Compound & Case & Theory & Remark & ν̃_harm of the band's lowest-wavenumber component [cm-1] & Harmonic vibrational frequency of the band's highest mode [cm-1] \\
\hline
hydroxylated rutile SnO2(110), with 4.7 terminal OH and 4.7 bridging OH per nm² & band of the torsion of OH bonded to Sn (3 modes per cell), A_cell = 1.3 nm² & r2SCAN+rVV10 & such values missed their lab check in r2SCAN+rVV10 & 561 & 575 \\